First-principles data

1. Sr2Au3Zn4Sn (P-4m2): r2SCAN plasma frequency 4.62 eV, r.m.s. Fermi speed 6.19 ×10⁵ m/s, resistivity–mean free path product (ρλ) 15.8 ×10⁻¹⁶ Ω m², ħω_p,min 2.35 eV, maximum Drude plasma frequency 5.41 eV, resistivity–mean free path product along the best axis 11.7 ×10⁻¹⁶ Ω m²
2. Ca8Ag2Au (C2/m): r2SCAN plasma frequency 2.83 eV, r.m.s. Fermi speed 3.90 ×10⁵ m/s, resistivity–mean free path product (ρλ) 25.7 ×10⁻¹⁶ Ω m², ħω_p,min 2.60 eV, maximum Drude plasma frequency 3.16 eV, resistivity–mean free path product along the best axis 21.5 ×10⁻¹⁶ Ω m²
3. EuV2O2F8 (P-1): r2SCAN+rVV10 plasma frequency 0.46 eV, r.m.s. Fermi speed 0.38 ×10⁵ m/s, resistivity–mean free path product (ρλ) 93.6 ×10⁻¹⁶ Ω m², ħω_p,min 0.06 eV, maximum Drude plasma frequency 0.61 eV, resistivity–mean free path product along the best axis 54.3 ×10⁻¹⁶ Ω m²
4. Pd8GaTe2 (Immm): r2SCAN plasma frequency 3.12 eV, r.m.s. Fermi speed 3.60 ×10⁵ m/s, resistivity–mean free path product (ρλ) 20.9 ×10⁻¹⁶ Ω m², ħω_p,min 2.72 eV, maximum Drude plasma frequency 3.76 eV, resistivity–mean free path product along the best axis 16.4 ×10⁻¹⁶ Ω m²